crystal; space group; theory; result
PuBr2Cl5; C2/m, no. 12; r2SCAN+rVV10; "mean Pu Bader volume 17.0 Å³; mean Br Bader volume 35.9 Å³; mean Cl Bader volume 32.6 Å³"
RbInSn; P4/nmm, no. 129; r²SCAN; "shortest In–Sn bond length 3.04 Å; shortest Rb–Sn bond length 3.71 Å"
ScTiNb; P4/nmm, no. 129; r²SCAN; density of states at the Fermi level 0.87 per eV per atom
Ta4NbB6; Cmmm, no. 65; r²SCAN; "Ta-5d N(EF) per eV per Ta atom 0.40; Nb-4d N(EF) per eV per Nb atom 0.51; B-2p N(EF) per eV per B atom 0.061"
InMoO4; C2/c; r2SCAN+U; "me* at 4° from c 1.3 m_e; electron effective mass m* along a direction tilted 4° from the reciprocal axis a* 21 m_e"
ErTl; Pm-3m, no. 221; r²SCAN; "bare conduction-electron plasma energy Ep 4.87 eV; lowest plasmon energy 11.25 eV; −ε1/ε2 at 633 nm 0.20; solar absorptance of an opaque sample 36 %; luminous transmittance T_lum for a 10 nm thin film 18 %; mean interband ε″ (800–2500 nm) 36"
antiperovskite Sr3PbO; Pm-3m, no. 221; r2SCAN+rVV10; N(EF) including spin-orbit coupling 0.004 per eV per atom
RuRhGa2; Fm-3m, no. 225; r²SCAN; "ratio of absorption cross-section to particle volume for a small sphere suspended in water at wavelengths of 400 to 700 nm 16 μm²/μm³; ratio of absorption cross-section to particle volume for a small sphere suspended in water at wavelengths of 700 to 1350 nm 10 μm²/μm³"